Simulation summary

According to optB88-vdW//rev-vdW-DF2, the reaction NH3* + Br* → NH2* + HBr* on Mo(321) (remark: the same calculation in rev-vdW-DF2 missed its lab check; only an estimate, as no saddle converged) has an activation barrier from the separately adsorbed reactants of 1.60 eV.

At the RPBE//rev-vdW-DF2 level, the reaction CH3N(C)CH2* + O* → CH3N(C)CH* + OH* on Ru(0001) shows an activation barrier from the separately adsorbed reactants of 1.59 eV.